{"formula": "fluorite-type cobalt disilicide", "sg": "Fm-3m, No. 225", "case": "under 2 GPa", "xc": "r2SCAN", "electron-phonon resistivity at 300 K [micro-ohm cm]": 8.6, "expt.": "CoSi2 (Fm-3m) at ambient pressure: resistivity 15 μΩ cm (single crystal, 298 K, high residual resistivity from defects)"}
{"formula": "hcp Mg", "sg": "P63/mmc", "xc": "r2SCAN", "electron-phonon resistivity at 300 K [micro-ohm cm]": 4.1, "expt.": "resistivity 4.4 μΩ cm (bulk value)"}
{"formula": "hexagonal magnesium diboride", "xc": "PBEsol", "electron-phonon resistivity at 300 K [micro-ohm cm]": 5.9, "expt.": "resistivity 14.4 μΩ cm (polycrystal, 300 K, fully dense, minor MgO, four-probe)"}
{"formula": "NbW2CN2", "sg": "P-6m2, No. 187", "xc": "PBEsol", "electron-phonon resistivity at 300 K [micro-ohm cm]": 15.1}
{"formula": "IrCu", "sg": "P4/mmm, No. 123", "xc": "r2SCAN", "electron-phonon resistivity at 300 K [micro-ohm cm]": 16.2}
{"formula": "RuW2MoC4", "sg": "Pmm2", "case": "on the lattice of TaW2MoC4", "xc": "PBEsol", "electron-phonon resistivity at 300 K [micro-ohm cm]": 29.9}
{"formula": "MoGeSi", "sg": "P4/nmm", "xc": "PBEsol", "remark": "doubtful", "electron-phonon resistivity at 300 K [micro-ohm cm]": 18.5}
{"formula": "NiAs-type IrSn", "case": "+1.6% (0001) biaxial strain, out-of-plane dimension fixed", "xc": "PBEsol", "electron-phonon resistivity at 300 K [micro-ohm cm]": 10.2}
{"formula": "Ta2VCN2", "sg": "Amm2, No. 38", "xc": "PBEsol", "electron-phonon resistivity at 300 K [micro-ohm cm]": 22.1}
{"formula": "palladium(II) selenide", "sg": "P6_3/mmc, No. 194", "xc": "PBEsol", "electron-phonon resistivity at 300 K [micro-ohm cm]": 37.5}
{"formula": "rocksalt hafnium carbide", "case": "under 16 GPa", "xc": "r2SCAN", "electron-phonon resistivity at 300 K [micro-ohm cm]": 10.6, "expt.": "HfC (rock salt, Fm-3m) at ambient pressure: resistivity 45 μΩ cm"}
{"formula": "fcc zirconium", "xc": "r2SCAN", "electron-phonon resistivity at 300 K [micro-ohm cm]": 34.7, "expt.": "Zr (α hcp, P63/mmc): resistivity 40 μΩ cm"}